Computed values

formula, system, method, remark, "absolute IR intensity A per cell (E ∥ surface, both directions summed) [km/mol]"
β-Si3N4(0001) with 6.0 NH2/nm² and 6.0 NH/nm², "band of the symmetric N-H stretch of weakly hydrogen-bonded NH2 bonded to Hf and Si (the lower in wavenumber of 2 such; one mode per cell) at the reacting site before the step N-HfCl(NH2)2* + NH3 → N-Hf(NH2)3* + HCl (earlier: HfCl4 binds at N-H and loses Cl as HCl, then NH3 replaces the grafted group's Cl with NH2, releasing HCl (twice)), 1.5 nm² cell", GGA-PBEsol, "not checked against measurements; rough, from few k-points", 24